DFT results

formula & space group & case & theory & remark & result & observed \\
\hline
Nb$_{3}$TaSi$_{8}$ & C222, #21 & - & PBE & - & density of states N(E) averaged over approximately E$_{F}$ ± 0.4 eV 0.332 states/eV per atom & - \\
MgZnO2 & Cm & +3% uniaxial strain along [010] & PBE & - & theoretical electronic band gap 1.77 eV & Mg0.5Zn0.5O (alloy): band gap 4.5 eV (film, metastable solid solution) \\
Pb$_{2}$ZrTiO$_{6}$ & P4mm, #99 & -2% biaxial strain parallel to (100) & PET-MAD-S 1.6+D3(BJ) (machine-learned potential) & - & average volume per atom 13.2 Å³ per atom & - \\
Cd$_{2}$BeS$_{2}$Se & P3m1, #156 & - & PBE & doubtful & mean clamped-ion dielectric constant 6.412 & - \\